K interstitial near the SiO₂/Si₃N₄ interface, 2.6 Å into the amorphous SiO2 from interface 2, bonded to 7 O at charge +1; TASK (remark: one site in one model; shallow levels aren't counted); q for E_VBM ≤ E_F ≤ E_CBM in a-Si₃N₄: 1 e